DFT results

Q: What does GGA-PBEsol give for TaTi<sub>3</sub>Si<sub>8</sub> (space group Pmm2)?
A: The density is 5.399 g/cm³, the mean distance to the nearest neighbour is 2.496 Å, the lattice constant a is 3.519 Å, the lattice constant b is 3.573 Å, the lattice constant c is 13.43 Å and the mean distance from the Ta site to its 10 nearest neighbours is 2.698 Å.

Q: What does GGA-PBE give for AlB<sub>4</sub>As<sub>5</sub> (space group R3m)?
A: The density is 4.711 g/cm³, the mean distance to the nearest neighbour is 2.117 Å, the lattice constant a is 3.512 Å, the lattice constant c is 44.03 Å and the mean distance from the As site to its first shell of neighbours is 2.125 Å.

Experimentally, Zr (Im-3m) has a density of 6.45 g/cm³ (β, high-temperature phase, first solid formed on freezing) and a = 3.609 Å (β, cI2).
Task: estimate the r2SCAN meta-GGA result for β-zirconium (space group Im-3m).
Answer: density 6.600 g/cm³, mean distance to the nearest neighbour 3.101 Å, lattice constant a 3.581 Å and mean distance from the Zr site to its 8 nearest neighbours 3.101 Å

Q: What does GGA-PBE give for In6P5As (space group R3)?
A: The density is 4.719 g/cm³, the mean distance to the nearest neighbour is 2.586 Å, the lattice constant a is 7.330 Å, the lattice constant c is 20.84 Å and the mean distance from the In site to its 4 nearest neighbours is 2.596 Å.

Q: What does GGA-PBE give for Co<sub>2</sub>Cd<sub>2</sub>N (space group Cmmm) (remark: not the ground state)?
A: The density is 8.469 g/cm³, the mean distance to the nearest neighbour is 2.165 Å, the lattice constant a is 5.391 Å, the lattice constant b is 5.422 Å, the lattice constant c is 4.785 Å and the mean distance from the Co site to its 2 nearest neighbours is 1.912 Å.

Q: What does rev-vdW-DF2 give for ZrMoSeTe<sub>3</sub> (space group P3m1)?
A: The density is 6.804 g/cm³, the mean distance to the nearest neighbour is 2.752 Å, the lattice constant a is 3.661 Å, the lattice constant c is 13.64 Å and the mean distance from the Zr site to its 6 nearest neighbours is 2.789 Å.

Q: What does DFT-LDA give for Li2H (space group P-3m1)?
A: The density is 0.768 g/cm³, the mean distance to the nearest neighbour is 1.965 Å, the lattice constant a is 2.768 Å and the mean distance from the Li site to its 3 nearest neighbours is 1.965 Å.

Task: estimate the GGA-PBE result for CdZnSeTe (space group I-4m2).
Answer: density 5.385 g/cm³, mean distance to the nearest neighbour 2.617 Å, lattice constant a 8.719 Å and lattice constant c 12.47 Å